Simulation summary

compound	space group	system	functional	volume [Å³/atom]
Cd4ZnSe5	I-4	-1.2% biaxial strain in the (001) plane	DFT (PBEsol)	26.7